V2Rh3Pt3 in Pmmm was studied in DFT (r2SCAN), where its nearest-neighbour V–Rh distance equals 2.67 Å, its nearest-neighbour Rh–Pt distance equals 2.69 Å and its shortest Pt–Pt bond length equals 2.71 Å. Within DFT (r2SCAN), SrCa$_3$Ag$_4$ in Pmm2, no. 25 is found to have an orbital-resolved DOS at E$_F$ for Sr 4d (eV⁻¹ per Sr atom) of 0.80, an orbital-resolved DOS at E$_F$ for Ca 3d (eV⁻¹ per Ca atom) of 0.55 and an orbital-resolved DOS at E$_F$ for Ag 4d (eV⁻¹ per Ag atom) of 0.028. Within r2SCAN+U, TlZnVF$_6$ in Imma, no. 74 is found to have an average volume per atom of 15.4 Å³/atom. Within r2SCAN+rVV10, BaEuHgTe3 in Cmcm, No. 63 is found to have a Eu-site μ$_{spin}$ magnitude (incl. SOC) of 6.83 μ_B.